amorphous Al$_{2}$O$_{3}$ film surface with an areal OH density of 7.2/nm², reaction O-H* + Si(nBu)(OH)3 → O-Si(nBu)(OH)2* + H2O (Si(nBu)(OH)3 = butyltrihydroxysilane), 1.11 nm² of surface per supercell; rev-vdW-DF2//r²SCAN+rVV10 (remark: r2SCAN+rVV10 missed its lab check on barriers; a lower path may exist; one patch of a glass that a learned potential made; the saddle covers only part of the step; the slab has a lower form); reaction barrier from the adsorbed state: 1.22 eV; transition-state energy relative to the separated reactants: -0.64 eV
H-terminated Si(001)-(2×1) with one subsurface Ga atom directly below the reaction site, reaction H* + H* → H2(g) (recombinative desorption) at the two atoms of one dimer (Si-H and Si-H), slab model with a 2.36 nm² lateral cell; r²SCAN+rVV10 (remark: this method missed its lab check on barriers); activation energy: 1.98 eV; reverse activation energy from the adsorbed products: 0.58 eV
a-Si$_{3}$N$_{4}$ with an areal density of 4.3 per nm² for NH$_{2}$ and 4.3 per nm² for NH, reaction tBuCOOH → O2CtBu* + H* (by O-H scission, opening one of the surface's Si-N bonds; tBuCOOH = pivalic acid), 1.16 nm² of surface per supercell; r²SCAN+rVV10 (remark: this method missed its lab check on barriers; its edge-sharing tetrahedra may be unusually reactive; one patch of a glass that a learned potential made; the slab has a lower form); reaction barrier from the adsorbed state: 0.43 eV; transition-state energy relative to the separated reactants: -0.65 eV
H-covered Si(001)-2×1, strained by −1.5% in its plane, reaction GeH4(g) + H* → GeH3* + H2(g) (exchange with a surface group; the molecule's Ge atom gives one of its own H atoms to the leaving group, and takes the surface's) at a surface Si atom, 2.29 nm² cell; rev-vdW-DF2//r²SCAN+rVV10 (remark: not checked against measurements; a lower path may exist); energy barrier measured from the adsorbed state: 1.95 eV; transition-state energy relative to the separated reactants: 1.77 eV; reverse activation energy from the adsorbed products: 2.15 eV; maximum uphill energy along the full pathway through desorption, from any state to any later one: 1.95 eV
AlN (10$\bar{1}$0) surface, NH$_{2}$:Al = 1:1 and H:N = 1:1 in the top layer, NH$_{2}$ on Al and H on N, reaction N-H* + N-AlMe(OiPr)* → (N)2Al(OiPr)* + CH4 (later ligand exchange; following N-H* + AlMe2(OiPr) → N-AlMe(OiPr)* + CH4; the grafted Al is bonded to one N and one NH2 of the surface), slab model with a 0.93 nm² lateral cell; RPBE//r²SCAN+rVV10 (remark: r2SCAN+rVV10 missed its lab check on barriers; may be largely strain); activation energy: 1.46 eV; reverse activation energy from the adsorbed products: 1.53 eV
fluorinated anatase TiO2(101), with 5.2 terminal F and 5.2 bridging F per nm², etch step *TiF2 + *O + HF(g) + HF(g) → *TiF2-F + *O-H + HF(g) (HF splitting its H-F bond over TiF2 and O, with a second HF as the proton's relay), simulation box with 1.16 nm² in-plane area; r²SCAN+rVV10 (remark: not checked against measurements); activation energy E$_{a}$ with respect to the adsorbed reactant state: 1.17 eV; transition-state energy relative to the separated reactants: 0.44 eV; reverse activation energy relative to the adsorbed products: 0.44 eV
uncovered Si$_{0.75}$Ge$_{0.25}$(001) growth surface with 2×1 surface symmetry, reaction AsH3(g) → AsH2* + H* (dissociative adsorption) at the two atoms of one dimer (bare Si and bare Si), slab model with a 2.41 nm² lateral cell; rev-vdW-DF2//r²SCAN+rVV10 (remark: r2SCAN+rVV10 missed its lab check on barriers; one random arrangement of the alloy); energy barrier measured from the adsorbed state: 0.59 eV; transition-state energy relative to the separated reactants: -0.24 eV; reverse reaction barrier: 1.98 eV
α-cristobalite SiO$_{2}$(101) with a single-silanol density of 4.9 × 10^14 cm⁻², etch step (*O)2SiF2 + CF2(g) → (*O)SiF2-CF2-*O (CF2 inserting into the Si-O back bond; once the site has reacted with 1 HF), periodic surface cell, 1.63 nm² in area; ωB97M-V//r²SCAN+rVV10 (remark: r2SCAN+rVV10 missed its lab check on barriers); energy barrier from the adsorbed state: 0.79 eV; transition-state energy relative to the separated reactants: 0.45 eV; E$_{a}$,rev: 1.25 eV
(0001)-oriented Ru with a (2×2) superstructure of hcp-bound O (one O per four surface Ru atoms), reaction SiMe3(NMe2) → C5H14NSi* + H* (by C-H scission, on the surface's metal atoms; SiMe3(NMe2) = (dimethylamino)trimethylsilane), 1.01 nm² of surface per supercell; r²SCAN+rVV10 (remark: this method missed its lab check on barriers); reaction barrier from the adsorbed state: 0.51 eV; transition-state energy relative to the separated reactants: -0.70 eV
bare amorphous HfO2, etch step *HfBr3 + HBr(g) → *HfBr3-Br + H (on 1 O) (HBr splitting its H-Br bond; once the site has reacted with 3 HBr), 1.19 nm² cell; ωB97M-V//r²SCAN+rVV10 (remark: not checked against measurements; a higher saddle may lie on the way; a lower path may exist; a surface atom is also pulled from its site; one patch of a glass that a learned potential made; the saddle covers only a later part of the step; the saddle may be that of another motion); activation energy from the initial state: 0.00 eV; transition-state energy relative to the separated reactants: -0.68 eV; largest cumulative energy rise between any state and a later one on the reaction pathway: 0.00 eV
bare molybdenum(110), reaction MoCl5 → MoCl5* (between the inhibitors) at a full inhibitor layer of butanethiol (bound by BuSH → C4H9S* + ½ H2; 5.9 per nm²), 1.54 nm² of surface per supercell; r²SCAN+rVV10 (remark: not checked against measurements; the adsorbed precursor is ionized, so this holds only at about one per cell; the inhibitors move aside, over an unknown barrier; the top may be a constrained point on the way into the layer); reaction barrier from the adsorbed state: 2.62 eV
bare copper(111), reaction HfCp(NMe2)3 → Hf(C5H5)(NMe2)2* + NMe2* (HfCp(NMe2)3 = (cyclopentadienyl)tris(dimethylamido)hafnium), 0.88 nm² of surface per supercell; r²SCAN+rVV10 (remark: this method missed its lab check on barriers; crowded by its periodic images); reaction barrier from the adsorbed state: 0.59 eV; transition-state energy relative to the separated reactants: -0.77 eV